Computed values

According to RPBE//rev-vdW-DF2, the reaction Mo(NH3)Cl4* → Mo(NH2)Cl4* + H* on Mo/N-terminated β-Mo2N(001) (remark: this method puts whole depositions too far uphill) has a reaction energy for separately adsorbed reactants and products of -0.08 eV. According to rev-vdW-DF2, the reaction SiOC(CH3)(CHC(CH3)(O))* → acac* + Si* on Ru(0001) (acac: acetylacetonate) (remark: not checked against measurements) has a reaction energy for separately adsorbed reactants and products of -0.10 eV.